{"formula": "CO₂* dissociation to CO* + O* on O/Ir(111) with an initial coverage of 5.8 O atoms/nm²", "case": "slab area 1.03 × 10⁻¹⁴ cm² per cell", "xc": "rev-vdW-DF2", "remark": "not checked against measurements", "energy of reaction with all species adsorbed separately [eV]": -0.25}
{"formula": "decomposition of surface-bound Ru(CH₃C(O)CHC(CH₂)O)(acac) to adsorbed ruthenium mono(acetylacetonate) and adsorbed CH₃C(O)CHC(CH₂)O on the ruthenium (0001) surface", "case": "acac: acetylacetonate", "xc": "RPBE//rev-vdW-DF2", "remark": "this method puts whole depositions too far uphill", "energy of reaction with all species adsorbed separately [eV]": -0.86}
{"formula": "amorphous SiO₂ with a methylated surface, used as a model of SiOCH, having 2.8 Si-CH₃ and 1.4 OH per square nanometer", "case": "reaction O-H* + CoCp2 → O-Co(C5H5)* + CpH (CoCp2 = bis(cyclopentadienyl)cobalt), 1.45 nm² of surface per supercell", "xc": "optB88-vdW//r²SCAN+rVV10", "remark": "not checked against measurements; its electronic state is in doubt; one patch of a glass that a learned potential made; the slab may have a lower form", "overall reaction energy, separated reactants to separated products [eV]": 1.03, "energy cost of desorbing the volatile by-product [eV]": 1.68}
{"formula": "formation of cyclo[CCHCHCH(O)CHCH]* and H* from cyclo[CH(O)CHCHCHCHCH]* on the Mo(110) facet", "xc": "optB88-vdW//rev-vdW-DF2", "remark": "not checked against measurements", "energy of reaction with all species adsorbed separately [eV]": 0.11}
{"formula": "W(110) bearing 3.5 terrace F per nm²", "case": "etch step *WF3 + *F → WF4(g) (the W is an adatom, and takes F from the terrace), periodic surface cell, 1.13 nm² in area", "xc": "r²SCAN+rVV10", "remark": "not checked against measurements", "energy change of the surface reaction up to the adsorbed products, without desorption [eV]": 0.26}
{"formula": "SiHBr₂(a) → SiHBr(a) + Br(a) on the Si-terminated (110) face of Mo₃Si", "xc": "RPBE//rev-vdW-DF2", "remark": "not checked against measurements", "energy of reaction with all species adsorbed separately [eV]": -0.27}
{"formula": "the reaction MoO(OH)Cl* → MoO(OH)* + Cl* on Mo/N-terminated β-Mo2N(001)", "xc": "r²SCAN+rVV10//rev-vdW-DF2", "remark": "this method puts whole depositions too far uphill", "energy of reaction with all species adsorbed separately [eV]": -0.23}
{"formula": "a-HfO₂ (6.7 OH/nm²)", "case": "reaction O-H* + Hf(NMe2)4 → O-Hf(NMe2)3* + HNMe2 (Hf(NMe2)4 = tetrakis(dimethylamido)hafnium) at a full inhibitor layer of hexamethyldisilazane (bound by SiMe3(NHSiMe3) + H* → SiC3H9* + SiC3H11N; 2.5 per nm²), 1.19 nm² of surface per supercell", "xc": "ωB97M-V//r²SCAN+rVV10", "remark": "not checked against measurements; a surface atom is drawn up, over an unknown barrier; one patch of a glass that a learned potential made", "energy change of reaction from isolated reactants to adsorbed products [eV]": -0.76, "overall reaction energy, separated reactants to separated products [eV]": -0.16}
{"formula": "amorphous Si₃N₄ film surface with NH₂ and NH site densities of 4.3 and 4.3 nm⁻², respectively", "case": "reaction Si(nBu)(OH)3 → C4H11O3Si* + H* (by O-H scission, opening one of the surface's Si-N bonds; Si(nBu)(OH)3 = butyltrihydroxysilane), 1.16 nm² of surface per supercell", "xc": "rev-vdW-DF2//r²SCAN+rVV10", "remark": "not checked against measurements; its edge-sharing tetrahedra may be unusually reactive; one patch of a glass that a learned potential made; the slab has a lower form", "adsorbed-product state energy with respect to the isolated reactants (with annealing of the surface) [eV]": -1.93}
{"formula": "the reaction CH3NH2* → CH2NH2* + H* on Co/Si-terminated CoSi2(110)", "xc": "optB88-vdW//rev-vdW-DF2", "remark": "not checked against measurements", "energy of reaction with all species adsorbed separately [eV]": 0.12}
{"formula": "AlFI(ads) → AlF(ads) + I(ads) on IrAl(110) with mixed Al/Ir termination", "xc": "r²SCAN+rVV10//rev-vdW-DF2", "remark": "this method puts whole depositions too far uphill", "energy of reaction with all species adsorbed separately [eV]": -0.58}
{"formula": "Nb(CH₃O)₄* → Nb(CH₃O)₃* + CH₃O* on Si-terminated NbSi₂(101̄2)", "xc": "RPBE//rev-vdW-DF2", "remark": "this method puts whole depositions too far uphill", "energy of reaction with all species adsorbed separately [eV]": -0.51}
{"formula": "stepped Si(001)-(2×1) with nonrebonded SB steps, H-terminated except at the reaction site", "case": "reaction SiH3* + H* → SiH2* + H2(g) (elimination from an adsorbed fragment; the group's H leaves with the other site's H) at two neighbouring atoms of a step's edge (Si-SiH3 and Si-H), slab model with a 4.73 nm² lateral cell", "xc": "rev-vdW-DF2//r²SCAN+rVV10", "remark": "not checked against measurements", "ΔE_rxn (separated products, best site found) [eV]": 1.03}
{"formula": "the reaction RhF* → Rh* + F* on Al/Rh-terminated RhAl(110)", "xc": "r²SCAN+rVV10//rev-vdW-DF2", "remark": "this method puts whole depositions too far uphill", "energy of reaction with all species adsorbed separately [eV]": -0.56}
{"formula": "CHCHCHC* dissociation into CHCHC* and CH* on Rh(111)", "xc": "RPBE//rev-vdW-DF2", "remark": "not checked against measurements", "energy of reaction with all species adsorbed separately [eV]": -0.01}
{"formula": "elementary step CH₂N* + * → HCN* + H* on C54-TiSi₂(111) with Si termination", "xc": "RPBE//rev-vdW-DF2", "remark": "not checked against measurements", "energy of reaction with all species adsorbed separately [eV]": 0.32}